Computed values

At the r2SCAN+rVV10 level, the (0001) surface plane of hexagonal MnNi3 (P6_3/mmc) (4.0 Å film) shows a surface energy of 2.37 J/m².
At the SevenNet-l3i5+D3(BJ) (machine-learned potential) level, monoclinic Ba3Sr3TiO8 (C2/m) shows an energy of formation of -2.76 eV per atom.
At the DFT-LDA level, Sb substituting for Te (Sb_Te) (next to 2 Cd and 2 Zn) in tetragonal ordered Cd0.5Zn0.5Se0.25Te0.75 (P-4m2) (1 in 12) shows a calculated widest gap near the Fermi level of 0.274 eV and a calculated gap between filled and empty levels of 0.000 eV.
According to DFT (PBEsol), a neutral Sb-on-Se antisite (site 1 of 4) in a sheet of InSb5Se4Te5 (30-atom cell) (remark: doubtful) has a work function of 4.82 eV.
At the DFT (PBEsol) level, Ta substituting for Rh (Ta_Rh) in CsCl-type RhIn (1 in 16) shows a substitution energy of 2.34 eV.
According to DFT (PBEsol), the (11-20) surface of Cd4ZnS4Te (R3m) (8.3 Å film) has an ionization potential of 5.63 eV.
At the r2SCAN meta-GGA level, Al substituting for Zn (Al_Zn) (site 2 of 3) in monoclinic ordered Cd0.25Zn0.75S0.5Se0.5 (Pm) (1 in 12) shows a lattice constant a of 6.571 Å, a lattice constant b of 3.998 Å, a lattice constant c of 6.974 Å, a mean distance from the doped site to its 4 nearest neighbours of 2.392 Å and a change in volume per atom of 1.660 %.
At the r2SCAN meta-GGA level, monoclinic ordered Mn4OsSi0.5Ge0.5 (C2/m) shows a density of 9.327 g/cm³, a mean distance to the nearest neighbour of 2.625 Å, a lattice constant a of 7.848 Å, a lattice constant b of 7.797 Å, a lattice constant c of 5.706 Å and a β of the conventional cell of 110.1 °.
According to DFT (PBEsol), a (11-20) film of Co2Ni7 (about 8 Å thick ({211} on the underlying cubic axes), with Cu for the outermost Ni) has a work function of 4.82 eV.
According to DFT-LDA, trigonal PtNiCu2Al6 (P3m1) (remark: doubtful) has a density of states within about 0.4 eV of the Fermi level of 0.201 states/eV per atom.
According to HSE06 hybrid DFT, W substituting for Bi (3-fold site) in laitakarite (Bi4Se3) (R-3m) (1 in 16) has a calculated gap between filled and empty levels of 0.000 eV, a net spin moment of the cell of 3 μB and a largest spin moment on one atom of 2.261 μB.
At the vdW-DF2 level, neutral Hg on the Zn site (Hg_Zn) (site 1 of 5) in triclinic HgZn5Se6 (P1) (24-atom cell, from the pure elements) (remark: doubtful: it includes the strain energy of another functional's geometry) shows a defect formation energy of 2.25 eV.
At the HISS level, a freestanding sheet of monoclinic CdClI (P2_1/m) (2 layers) shows a calculated smallest direct gap of 4.203 eV.
At the r2SCAN+rVV10 level, Au substituting for Pt (Au_Pt) (4-fold site) in tetragonal Sr2RuPt3Ge4 (P-4m2) (1 in 9) (remark: doubtful: it includes the strain energy of another functional's geometry) shows a substitution energy of 1.24 eV.
According to HSE06 hybrid DFT, a neutral As-on-Sb antisite in In4PAsSb2 (I-42m) (32-atom cell, from the pure elements) (remark: doubtful: it includes the strain energy of another functional's geometry) has a defect formation energy of -0.30 eV.
According to HSE06 hybrid DFT, MgCdZnSe2S (C2) (remark: doubtful: it includes the strain energy of another functional's geometry) has an energy of mixing from MgCdZnS3 and MgCdZnSe3 in the Imm2 structure of 7.502 meV/atom.
According to HSE06 hybrid DFT, a neutral vacancy on the S sublattice (V_S) in trigonal Pd2AgS3 (P-3m1) (36-atom cell, from the pure elements) (remark: doubtful: it includes the strain energy of another functional's geometry) has a defect formation energy of 1.29 eV.
Measurements on Ir (Fm-3m) find a work function of 5.3 eV (clean surface in vacuum). At the r2SCAN meta-GGA level, the (311) surface plane of face-centered cubic iridium (13.9 Å film) shows a work function of 5.30 eV.
At the r2SCAN+rVV10 level, the (010) surface of NaMn3O6 (C2/m) (8.4 Å film) shows a largest spin moment on one atom of 3.286 μB.
According to r2SCAN meta-GGA, a neutral Na-on-S antisite in Na2SO3 (P-3) (36-atom cell) has a net spin moment of the cell of 3 μB and a largest spin moment on one atom of 0.964 μB.
According to r2SCAN meta-GGA, Nb12MoAl3 (Pmmm) has a density of states within about 0.4 eV of the Fermi level of 0.944 states/eV per atom.
At the r2SCAN+rVV10 level, the (010) surface of CoNi2Te2 (Ibam) (10.4 Å film) shows a density of states within about 0.2 eV of the Fermi level of 0.690 states/eV per atom.
According to r2SCAN meta-GGA, a (010) film of MnCr2TaO8 (about 10 Å thick (on the ordered crystal's own axes), with Se for the outermost O) has a density of states within about 0.2 eV of the Fermi level of 0.345 states/eV per atom, a spin polarisation near the Fermi level of 78.01 % and a largest spin moment on one atom of 3.232 μB.
At the r2SCAN meta-GGA level, a neutral vacancy on the Sc sublattice (V_Sc) (site 2 of 2) in orthorhombic Sc3Ga2Al3P8 (Cmm2) (32-atom cell) (remark: doubtful: the cell, or its vacuum, may be too small for this result) shows a net spin moment of the cell of 0.332 μB and a largest spin moment on one atom of 0.066 μB.
According to r2SCAN meta-GGA, Ga substituting for In (Ga_In) in hexagonal Sc10In3Te3 (P-62m) (1 in 6) has a lattice constant a of 8.405 Å, a lattice constant c of 5.994 Å, a mean distance from the doped site to its 11 nearest neighbours of 3.072 Å and a change in volume per atom of -1.069 %.
According to HSE06 hybrid DFT, the (001) surface of Ga4SiO8 (C2/m) (7.5 Å film) has a calculated smallest direct gap of 2.756 eV.
According to vdW-DF2, monoclinic Mn2CoNi12 (C2/m) has an energy of formation of 0.01 eV per atom.
At the r2SCAN meta-GGA level, the (11-20) surface plane of trigonal TlCdInBr6 (P312) (3.5 Å film) shows an ionization potential of 7.28 eV.
At the vdW-DF-cx level, a neutral vacancy on the O sublattice (V_O) (3-fold site) in triclinic H8CdCuO4Cl4 (P-1) (36-atom cell) shows a net spin moment of the cell of 2 μB and a largest spin moment on one atom of 0.538 μB.
At the HSE06 hybrid DFT level, the (110) surface plane of orthorhombic Ni2Zr2Ge3 (Cmcm) (7.6 Å film) shows a work function of 3.55 eV.
According to HSEsol, the (100) surface plane of tetragonal Hf4Se (I-42d) (16.5 Å film) has a work function of 3.18 eV.
At the r2SCAN meta-GGA level, a neutral vacancy on the N sublattice (V_N) (site 2 of 3) in monoclinic Ta4WC2N3 (Cm) (30-atom cell, from the pure elements) shows a defect formation energy of 3.97 eV.